With DFT-PBEsol, we obtain for zinc-blende cadmium(II) oxide (110) (d$_{slab}$ = 7.2 Å) a mean distance to the nearest neighbour of 2.127 Å, a distance between the film's outermost nuclei of 5.450 Å and a shortest distance between two atoms of 2.079 Å.